Calculations on YPbPS in #123 (-4.5% (001) biaxial strain, out-of-plane dimension fixed) with GGA-PBE (remark: doubtful) yield a mean density of states in a window of roughly ±0.2 eV centred on E<sub>F</sub> of 0.055 states/eV per atom. Calculations on NiIn3 in Immm with r2SCAN+rVV10 yield a mean density of states in a window of roughly ±0.2 eV centred on E<sub>F</sub> of 0.409 states/eV per atom. Calculations on Cu<sub>3</sub>Zn<sub>2</sub>Al<sub>5</sub> in #8 (+1.2% uniaxial strain parallel to [001]) with LDA yield a mean density of states in a window of roughly ±0.2 eV centred on E<sub>F</sub> of 0.264 states/eV per atom, a strain energy of 0.649 meV atom⁻¹ and a stress along the uniaxial loading direction (positive for tension) of 1.060 GPa. Calculations on Fe<sub>2</sub>Co<sub>3</sub>PtNi<sub>2</sub> in #47 (-3% (001) biaxial strain) with GGA-PBEsol yield a mean density of states in a window of roughly ±0.2 eV centred on E<sub>F</sub> of 0.858 states/eV per atom, a spin polarisation of the electronic states near the Fermi level of -52.62 %, a largest on-site spin moment of 2.675 μB, a strain energy of 18.98 meV atom⁻¹ and an average of the two in-plane principal stresses (tension taken as positive) of -9.316 GPa. With r²SCAN, we obtain for CaY<sub>6</sub>Ag in #187 a mean density of states in a window of roughly ±0.2 eV centred on E<sub>F</sub> of 1.793 states/eV per atom. Calculations on YAuAl in F-43m with GGA-PBE yield a mean density of states in a window of roughly ±0.2 eV centred on E<sub>F</sub> of 1.445 states/eV per atom and an average Fermi velocity of 2.044 10⁵ m/s. With vdW-DF2, we obtain for CoZrH<sub>3</sub> in #63 (alternating spin-up and spin-down (001) planes) a mean density of states in a window of roughly ±0.2 eV centred on E<sub>F</sub> of 0.592 states/eV per atom, a largest on-site spin moment of 0.001 μB and an energy relative to the ferromagnetically initialized state of 45.03 meV per Co atom. With GGA-PBE, we obtain for Fe3PtPd in P4mm (on the lattice of Fe3PtNi) a mean density of states in a window of roughly ±0.2 eV centred on E<sub>F</sub> of 0.825 states/eV per atom, a spin polarisation of the electronic states near the Fermi level of -12.03 % and a largest on-site spin moment of 2.800 μB. Calculations on Al2PSb in P4/mmm with r²SCAN yield a mean density of states in a window of roughly ±0.2 eV centred on E<sub>F</sub> of 0.477 states/eV per atom and an average Fermi velocity of 5.899 10⁵ m/s. Calculations on LuPd<sub>2</sub> in #139 with TPSS yield a mean density of states in a window of roughly ±0.2 eV centred on E<sub>F</sub> of 0.589 states/eV per atom. With GGA-PBE, we obtain for AlSbP2Br2 in P2/m a mean density of states in a window of roughly ±0.2 eV centred on E<sub>F</sub> of 0.249 states/eV per atom. With GGA-PBE, we obtain for lithium peroxide in #131 a mean density of states in a window of roughly ±0.2 eV centred on E<sub>F</sub> of 0.383 states/eV per atom and an average Fermi velocity of 4.334 10⁵ m/s.